A neutral Li interstitial in CsAgPSe3 (P21/c) (24-atom cell, from the pure elements) was studied in r2SCAN meta-GGA, where its formation energy equals -0.1 eV.

A neutral Al vacancy (site 1 of 2) in BaAl2S4 (P4/nbm) (28-atom cell, from the pure elements) was studied in SevenNet-0 (machine-learned potential), where its formation energy equals 4.9 eV.

Within HSE06 hybrid DFT, a neutral vacant zirconium site (Va_{Zr}) (12-fold site) in tetragonal Zr4MoIn3 (P4/mmm, No. 123) (32-atom cell, chemical potentials of the pure elements) (remark: doubtful: it includes the strain energy of another functional's geometry) is found to have a formation energy of 1.0 eV.

Within r2SCAN meta-GGA, a neutral vacant aluminum site (Va_{Al}) in tetragonal Sc2CuAl (P4/mmm, No. 123) (32-atom cell, chemical potentials of the pure elements) (remark: doubtful) is found to have a formation energy of 2.0 eV.

A neutral vacant oxygen site (Va_{O}) in tetragonal LiO (P42/mnm, No. 136) (Li-rich limit, 32-atom supercell) was studied in PET-OMat-S (machine-learned potential), where its formation energy equals -2.1 eV.

Within DFT-LDA, a neutral V vacancy (site 4 of 5) in V12Ga3Sn (Pmmm) (32-atom cell, from the pure elements) (remark: doubtful: it includes the strain energy of another functional's geometry) is found to have a formation energy of 2.0 eV.

Within r2SCAN+D3(BJ), neutral interstitial oxygen (O_{i}) in orthorhombic In2Ga2P3As (Fmm2, No. 42) (32-atom cell, chemical potentials of the pure elements) (remark: doubtful: it includes the strain energy of another functional's geometry) is found to have a formation energy of -1.7 eV.

Within rVV10, a neutral vacant niobium site (Va_{Nb}) in triclinic Nb4Pt5Ge5 (P1, No. 1) (28-atom cell, chemical potentials of the pure elements) (remark: doubtful: it includes the strain energy of another functional's geometry) is found to have a formation energy of 2.3 eV.